With r2SCAN+rVV10, we obtain for Pt5 cluster adsorbed on clean TiC(100) (adsorption only, no surface reaction) (remark: this method missed its lab check; a larger cell may hold a lower, longer shape) an E<sub>upright</sub>/heaped − E<sub>flat</sub> of -0.52 eV.
With r2SCAN, we obtain for the 60 In atoms in amorphous In-Zn mixed oxide with a molar In-to-Zn ratio of 5:1 (no defects, quench #4) (remark: not checked against measurements; a learned potential made the glass) a standard deviation of the initial-state In 1s core-level shift across atoms of 0.28 eV, a minimum initial-state In 1s binding energy shift relative to the mean of -0.55 eV and a highest In 1s binding energy shift from the atoms' average in the initial-state approximation of 0.64 eV.
With r2SCAN, we obtain for a Ga atom (bonded to 4 O; 2.59 Å from the defect) at interstitial H (charge +1; as a hydroxyl; nearest metals Ga at 2.3 Å, In at 2.4 Å, Ga at 2.6 Å, In at 3.0 Å and In at 3.4 Å) in amorphous In-Ga mixed oxide with a molar In-to-Ga ratio of 2:1 (remark: not checked against measurements; a learned potential made the glass; without the cell's charged background, about 0.2 eV higher per unit of positive charge; with the core hole its sign may differ) a Ga 1s binding energy shift in the initial-state approximation, relative to the Ga mean in the pristine film of -0.14 eV and a Ga 1s binding energy shift without final-state effects, relative to the same atom in the absence of the defect of -0.03 eV.
Calculations on the reaction O-H* + O-Zr(NEt2)3* → (O)2Zr(NEt2)2* + HNEt2 (later ligand exchange; following O-H* + Zr(NEt2)4 → O-Zr(NEt2)3* + HNEt2; the grafted Zr is bonded to two O of the surface) on hydroxylated m-ZrO<sub>2</sub>(-111) (4.5 bridging OH nm⁻²) (in-plane supercell area of 1.33 nm²) with transition-state theory on RPBE//r2SCAN+rVV10 (remark: r2SCAN+rVV10 missed its lab check on barriers) yield a log₁₀ k at 100 °C (barrier crossing, k in s⁻¹) of 5.2, a log₁₀ k at 200 °C (barrier crossing, k in s⁻¹) of 6.8, a log₁₀ k at 300 °C (barrier crossing, k in s⁻¹) of 7.8 and a log₁₀ k at 400 °C (barrier crossing, k in s⁻¹) of 8.6.
With r2SCAN+rVV10, we obtain for the band of the Si-O stretch of OH bonded to Ru and Si (mixed with the bend of CH bonded to two C and Ru; one mode per cell) at the reacting site after the step O-H* + RuCp2 → O-Ru(C5H5)* + CpH on (101)-oriented alpha-cristobalite SiO<sub>2</sub> with 4.9 Q3 Si-OH surface sites per nm² (in-plane cell area of 1.6 nm²) (remark: the product may have lower forms) a ⟨d⟩ of the stretching bonds of 1.660 Å, a longitudinal Cartesian force constant between the bonded atoms of 21.0 eV/Å² and a share of the assigned vibration in the band of 45 %.
With r2SCAN, we obtain for near-interfacial V_O in an amorphous HfO<sub>2</sub>/Al<sub>2</sub>O<sub>3</sub> bilayer, both layers amorphous (0.1 Å into the a-Al<sub>2</sub>O<sub>3</sub> from interface 1) (remark: one site in one model; a metastable level in HSE06; the glass itself may hold the carrier; the same calculation in HSE06 missed its lab check) an E(0/-1) − E<sub>V</sub>, with E<sub>V</sub> of amorphous HfO<sub>2</sub> of 4.06 eV.
Calculations on K on In's site in InAl3As4 (P-43m) (an ordered alloy) with DD-RSH-CAM yield an emission FWHM at 300 K for electron capture in charge state -1 of 0.24 eV.
Calculations on tetragonal stannic oxide (SnO<sub>2</sub>) (P4<sub>2</sub>/mnm, #136) (rutile-type structure, uniaxial tension along [110], other stresses relaxed) with r2SCAN (remark: not checked against measurements; in r2SCAN an instability sets in before the peak) yield an engineering strain corresponding to the ideal tensile strength of 15 %.
With rev-vdW-DF2, we obtain for the reaction RuO(CH2CHCHCH2)* → RuO* + CH2CHCHCH2* on Ru(10-15) a Ru–C distance in the transition state, breaking bond of 3.27 Å, a TS imaginary mode frequency with a frozen slab (absolute value) of 72 cm-1, a net Bader charge of the adsorbate at the transition state of -0.77 e and a zero-point energy contribution to the forward activation barrier of -0.02 eV.
Calculations on solid Fe(C6H12NS2)3 (C6H12NS2 has SMILES CCN(C(=S)[S-])C(C)C) (P21/c molecular crystal with 4 formula units in the primitive unit cell) with r2SCAN+rVV10//rev-vdW-DF2 (remark: the same calculation in rev-vdW-DF2 missed its lab check on differences between like compounds) yield a static sublimation energy without vibrational contributions of 213.8 kJ mol⁻¹ and a heat of sublimation at 298 K (approximated as static energy − 2RT) of 208.9 kJ mol⁻¹.
With RPBE//rev-vdW-DF2, we obtain for AlH(CH<sub>3</sub>)<sub>2</sub>* → Al(CH<sub>3</sub>)<sub>2</sub>* + H* on a NiAl(110) slab (Al/Ni-terminated) with a preadsorbed Cp coverage of 2.4 nm⁻² (in-plane cell area 1.64 nm²) (remark: the layer rearranges into a higher form than its reference, and a lower one may exist; the search may have missed a lower arrangement of the layer) a forward activation barrier from the adsorbed reactant of 0.14 eV and a reverse activation barrier from the separately adsorbed products of 0.16 eV.
With optB88-vdW//rev-vdW-DF2, we obtain for the decomposition of SiBr<sub>3</sub>N(CH<sub>3</sub>)<sub>2</sub>* into SiBr<sub>2</sub>N(CH<sub>3</sub>)<sub>2</sub>* and Br* over Si/Ti-terminated TiSi<sub>2</sub>(131) in the C54 phase (lattice constants ordered a < b < c) (remark: not checked against measurements; a bond is so stretched that an adsorbate may be little more than its pieces) an energy change of the surface reaction, each species adsorbed on its own of -2.37 eV.